crystal, system, functional, remark, result
"substrate-free Hf0.5Zr0.5O2 film 6 cation layers thick, cut parallel to the (110) plane of the tetragonal P42/nmc crystal", "indexed on a 3.6 × 3.6 × 5.2 Å cell, Hf and Zr in alternate planes, in-plane lattice relaxed, with areas as cut, bare", r2SCAN+rVV10, not checked against measurements, mean surface M–(μ_2-O) bond distance 2.03 Å; average Bader charge of surface O_2c -1.27 e; mean surface M–(μ_4-O) bond distance 2.23 Å; average Bader charge of surface O_4c -1.33 e
"free-standing ZrO2 slab (parent phase: polar orthorhombic Pca21, orientation: (001), cation layers: 3)", "polar along c, 1×2 lateral cell, O²⁻ excess on the positive face and equal deficit on the negative face, each 1 per 53 Å²", r2SCAN+rVV10, not checked against measurements; it may have no barrier to the lower form; only metastable, average bond length of 2-fold coordinated O at the positive polar surface 1.98 Å; average net atomic charge (Bader) of oxygen with 2 cation neighbors at the polarization's positive face -1.24 e; average bond length of 4-fold coordinated O at the positive polar surface 2.23 Å; average net atomic charge (Bader) of oxygen with 4 cation neighbors at the polarization's positive face -1.36 e
a free-standing (010) film of 5 cation layers cut from monoclinic (P21/c) HfO2, bare, r2SCAN+rVV10, not checked against measurements; it may have no barrier to the lower form; only metastable, average bond length d_avg of O coordinated to 2 metal atoms at the surface with lower E_vac 2.00 Å; average Bader charge QB of oxygen with 2 neighbouring cations at the face where the vacuum level is lower -1.25 e; average bond length d_avg of O coordinated to 3 metal atoms at the surface with lower E_vac 2.15 Å; average Bader charge QB of oxygen with 3 neighbouring cations at the face where the vacuum level is lower -1.31 e; average bond length d_avg of O coordinated to 4 metal atoms at the surface with lower E_vac 2.21 Å; average Bader charge QB of oxygen with 4 neighbouring cations at the face where the vacuum level is lower -1.35 e